Calculations on the reaction C4H10O3P* + H2O → BuPO3H2 + OH* at a full inhibitor layer of butylphosphonic acid (bound by BuPO3H2 + OH* → PC4H10O3* + H2O; 3.4 per nm²) on amorphous MoO3 with 4.1 OH per nm² (a model of molybdenum's native oxide) (1.46 nm² cell) with r²SCAN+rVV10 (remark: this method missed its lab check on layers' densities and losses; from a constrained structure, not a true saddle; one patch of a glass that a learned potential made) yield an activation barrier (from the adsorbed state) of 1.33 eV and a transition-state energy (relative to the separated reactants) of 0.87 eV.
With transition-state theory on rev-vdW-DF2//r²SCAN+rVV10, we obtain for the reaction Hf(NMe2)4 → Hf(NMe2)3* + NMe2* (Hf(NMe2)4 = tetrakis(dimethylamido)hafnium) at a full inhibitor layer of aniline (bound by aniline → C6H6N* + ½ H2; 3.5 per nm²), less one molecule per cell, on (2×1)-O/W(110) with 1/2 ML of O at 3-fold sites (lateral cell area 1.70 nm², under 10 Pa of gas) (remark: not checked against measurements; from a constrained structure, not a true saddle; the product can fall back, so it assumes a further step that takes 1 s; with estimated vibrations) a log10 of the net rate per site in s⁻¹, ignoring competing reactions (150 °C) of -19.6, a log10 of the net rate per site in s⁻¹, ignoring competing reactions (250 °C) of -19.7 and a log10 of the net rate per site in s⁻¹, ignoring competing reactions (350 °C) of -19.8.
Calculations on the reaction O-[C6H11]* + MoO2Cl2 → O-MoOCl2(O[C6H11])* at a full inhibitor layer of 3-hexyne (bound by hexyne + H* → C6H11*; 2.7 per nm²) on amorphous WO3 with 4.1 OH per nm² (a model of tungsten's native oxide) (1.46 nm² cell) with rev-vdW-DF2//r²SCAN+rVV10 (remark: not checked against measurements; a surface atom is drawn up, over an unknown barrier; from a constrained structure, not a true saddle; its electronic state is in doubt; one patch of a glass that a learned potential made) yield a transition-state energy (relative to the separated reactants) of 2.39 eV and an activation barrier (from the adsorbed state) of 2.83 eV.
With transition-state theory on optB88-vdW//r²SCAN+rVV10, we obtain for the reaction [C4H9S]* + Ru(cymene)(chd) → [C4H9S]Ru(cymene)* + chd (Ru(cymene)(chd) = (1,3-cyclohexadiene)(p-cymene)ruthenium) at a full inhibitor layer of butanethiol (bound by BuSH → C4H9S* + ½ H2; 5.6 per nm²) on bare (100) face of TiN (lateral cell area 1.78 nm², under 10 Pa of gas) (remark: not checked against measurements; from a constrained structure, not a true saddle; its electronic state is in doubt; the final products' energy is unknown; the reference layer relaxed to a lower form; with estimated vibrations) a log10 of the net rate per site in s⁻¹, ignoring competing reactions (150 °C) of -73.7, a log10 of the net rate per site in s⁻¹, ignoring competing reactions (250 °C) of -60.1 and a log10 of the net rate per site in s⁻¹, ignoring competing reactions (350 °C) of -50.8.
Calculations on the reaction SiH2(NEt2)2 → SiH(NEt2)2* + H* (SiH2(NEt2)2 = bis(diethylamino)silane) at a full inhibitor layer of butanethiol (bound by BuSH → C4H9S* + ½ H2; 6.1 per nm²) on Cu(111) (clean surface) (1.48 nm² supercell) with rev-vdW-DF2//r²SCAN+rVV10 (remark: not checked against measurements; a surface atom is drawn up, over an unknown barrier; from a constrained structure, not a true saddle; its electronic state is in doubt) yield a transition-state energy (relative to the separated reactants) of 3.16 eV, an activation barrier (from the adsorbed state) of 3.59 eV and a shift of the transition-state energy by the inhibitor (inhibited less uninhibited surface, each at its best site) of 4.26 eV.
Calculations on the reaction FC6H4NH2* → FC6H4NH2 at a full inhibitor layer of FC6H4NH2 (bound by FC6H4NH2 + OH* → C6H5NF* + H2O; 3.3 per nm²) on amorphous HfO2 with 6.7 OH per nm² (1.19 nm² cell) with transition-state theory on rev-vdW-DF2//r²SCAN+rVV10 (remark: r2SCAN+rVV10 missed its lab check on layers' densities and losses; one patch of a glass that a learned potential made; the saddle may be that of another motion) yield a Arrhenius activation energy of the forward reaction (250 °C) of 0.34 eV, a log10 of the rate constant of the forward reaction in s⁻¹ (250 °C) of 10.0 and a log10 of the reverse rate constant in s⁻¹ (250 °C) of 9.6.
Calculations on the reaction Ru(tmm)(CO)3 → C7H5O3Ru* + H* (by C-H scission; Ru(tmm)(CO)3 = tricarbonyl(trimethylenemethane)ruthenium) at a full inhibitor layer of p-toluidine (bound by toluidine → C7H8N* + ½ H2; 1.9 per nm²) on Ru(0001) (clean surface) (1.57 nm² supercell) with rev-vdW-DF2//r²SCAN+rVV10 (remark: not checked against measurements; the inhibitors move aside, over an unknown barrier) yield a transition-state energy (relative to the separated reactants) of 0.97 eV, an activation barrier (from the adsorbed state) of 1.40 eV and a shift of the transition-state energy by the inhibitor (inhibited less uninhibited surface, each at its best site) of 4.00 eV.
With r²SCAN+rVV10, we obtain for H2 adsorbed on a full inhibitor layer of HCOOH (bound by HCOOH → CHO2* + ½ H2; 7.2 per nm²) on Mo(110) (clean surface) (1.54 nm² supercell) a shortest distance from the molecule's H to the surface's O of 2.59 Å and a net Bader charge of the adsorbed molecule of 0.00 e.